* reaction Ru(EtCp)(dmpd)* → Ru(EtCp)* + dmpd* on Ru(0001) precovered with 0.6 dmpd per nm², 1.59 nm² cell, dmpd: 2,4-dimethylpentadienyl: optB88-vdW//rev-vdW-DF2 (remark: the same calculation in rev-vdW-DF2 missed its lab check on clean surfaces' barriers; the path may rise further; only an estimate, as no saddle converged; further bonds break past the saddle) activation barrier from the adsorbed reactant 1.01 eV
* *CH2OH → *HCHO + *H over W(110): rev-vdW-DF2 (remark: this method missed its lab check) activation barrier from the adsorbed reactant 0.52 eV
* the reaction AlH* → Al* + H* on Mo(110): rev-vdW-DF2 (remark: this method missed its lab check) activation barrier from the adsorbed reactant 0.15 eV
* surface reaction Ti(CH3)Cl3_ads → TiCl3_ads + CH3_ads on C54 TiSi2(111), Si termination: r2SCAN+rVV10//rev-vdW-DF2 (remark: the same calculation in rev-vdW-DF2 missed its lab check; the surface itself rearranges) activation barrier from the adsorbed reactant 0.15 eV, energy of the transition state relative to the gas-phase reactant -0.93 eV
* the reaction Ir(cod)(Cp)* → Ir(cod)* + (Cp)* on Ir(211), cod: 1,5-cyclooctadiene: optB88-vdW//rev-vdW-DF2 (remark: the same calculation in rev-vdW-DF2 missed its lab check; the path may rise further; only an estimate, as no saddle converged) activation barrier from the adsorbed reactant 0.57 eV, energy of the transition state relative to the gas-phase reactant -1.68 eV
* reaction Rh(EtCp)(chd)* → Rh(chd)* + (EtCp)* on Rh(111), chd: 1,3-cyclohexadiene: r2SCAN+rVV10//rev-vdW-DF2 (remark: the same calculation in rev-vdW-DF2 missed its lab check; the path may rise further; only an estimate, as no saddle converged; the slab's lower magnetic state isn't used) activation barrier from the adsorbed reactant 0.36 eV, energy of the transition state relative to the gas-phase reactant -1.55 eV
* elementary step Mo(NH3)Cl2* → Mo(NH3)Cl* + Cl* on β-Mo2N(001) (Mo/N termination): r2SCAN+rVV10//rev-vdW-DF2 (remark: the same calculation in rev-vdW-DF2 missed its lab check; the top lies below the separated reactants or products) activation barrier from the adsorbed reactant 0.41 eV
* the reaction SiH3OH* → SiH2OH* + H* on Ru/Si-terminated CsCl-type RuSi(110): rev-vdW-DF2 (remark: this method missed its lab check; it probably has a faster way to split) activation barrier from the adsorbed reactant 0.34 eV, energy of the transition state relative to the gas-phase reactant -1.42 eV
* I-elimination step SiI3N(C(CH3)(NCH3))(CH3)(ad) → SiI2N(C(CH3)(NCH3))(CH3)(ad) + I(ad) on the Co/Si termination of CoSi(100): rev-vdW-DF2 (remark: this method missed its lab check; a lower, chelated state may have been missed; the saddle is mainly another motion than the bond's breaking) activation barrier from the adsorbed reactant 0.05 eV
* elementary step CO2* + * → CO* + O* on Mo3Si(110) with Si termination: rev-vdW-DF2 (remark: this method missed its lab check) activation barrier from the adsorbed reactant 0.35 eV, energy of the transition state relative to the gas-phase reactant -0.09 eV
* dissociation of adsorbed CHOH into COH* and H* on Si-terminated t-MoSi2(112) (tetragonal): RPBE//rev-vdW-DF2 (remark: the surface itself rearranges) activation barrier from the adsorbed reactant 1.15 eV
* *CH3N(CH3)CH2CHN(CH3)CH3 → *CH3N(CH3)CHCHN(CH3)CH3 + *H over Co(0001): r2SCAN+rVV10//rev-vdW-DF2 (remark: the same calculation in rev-vdW-DF2 missed its lab check) activation barrier from the adsorbed reactant 0.51 eV